Simulation summary

Calculations on BaEuI₂F₂ (P4mm, no. 99) with r2SCAN+rVV10 shifted to the HSE06 gap yield an ordinary refractive index at 589 nm of 1.92 and a refractive index along the c axis at 589 nm of 1.89.